r2SCAN+rVV10 run on Ca4CdTe5 (R-3m) finished: formation energy = -1.60 eV per atom
DFT (r2SCAN) run on Ti2PdAl3 (P6_3/mmc) finished: formation energy = -0.62 eV per atom
DFT (r2SCAN) run on Ca5Rh19P12 (P-62m) finished: states at the Fermi level = 0.59 per eV per atom
DFT (r2SCAN) run on Cs3Ca2PbF9 (P-3m1) finished: mean Bader charge (Cs) = 0.91 e, mean Bader charge (Ca) = 1.67 e, mean Bader charge (Pb) = 1.58 e, mean Bader charge (F) = -0.85 e
DFT (r2SCAN) run on mercury tungstate (C2/c) finished: electron mass (at 11° from a) = 0.38 m_e, electron mass (along b) = 1.4 m_e, electron mass (at 11° from the normal to the ab plane) = 2.5 m_e
DFT (r2SCAN) run on RuPd3Al4 (P4/mmm) finished: resistivity times mean free path along worst axis = 17.4 ×10⁻¹⁶ Ω m²
DFT (r2SCAN) run on SrCu2ZnAl (Imm2) finished: mean Bader basin volume (Sr) = 18.6 Å³, mean Bader basin volume (Cu) = 20.0 Å³, mean Bader basin volume (Zn) = 21.9 Å³, mean Bader basin volume (Al) = 14.2 Å³
DFT (r2SCAN) run on KNaSeO4 (I-4) finished: quadrupole coupling size (O) = 10.5 MHz, highest NQR line (O) = 3.14 MHz
DFT (r2SCAN) run on Li4Cu2GaGe (P-4m2) finished: field gradient Vzz (Cu) = 1.18 ×10²¹ V/m², field gradient's asymmetry (Cu) = 0.89, quadrupole coupling size (Cu) = 6.30 MHz, highest NQR line (Cu) = 3.54 MHz, field gradient Vzz (Ga) = -1.34 ×10²¹ V/m², field gradient's asymmetry (Ga) = 0.00
hybrid DFT (HSE06) run on Na3Sc3IrO8 (R-3m) finished: calculated band gap = 1.26 eV
DFT (r2SCAN) run on Na2ThF6 (P321) finished: bulk over shear modulus = 1.98, longitudinal sound speed = 4.17 km/s, transverse sound speed = 2.29 km/s, mean sound speed = 2.56 km/s, Debye temperature = 323 K, minimum lattice thermal conductivity = 0.88 W/(m K)
r2SCAN+U run on MoSiP3O11 (R-3c) finished: largest spin moment within a sphere = 1.79 μB, best other order less best altermagnet = -0.8 meV per magnetic atom
DFT (r2SCAN) run on PbSc2Se4 (Pnma) finished: r2SCAN gap without the coupling = 1.53 eV
r2SCAN+rVV10 run on C16H12Cl2HgN4O2 (P-1) finished: formation energy = -0.18 eV per atom
DFT (r2SCAN) run on Ir2GaAl3 (Pmc2_1) finished: formation energy = -0.75 eV per atom
DFT (r2SCAN) run on Ag5SbS4 (Immm) finished: mean electron effective mass = 0.32 electron masses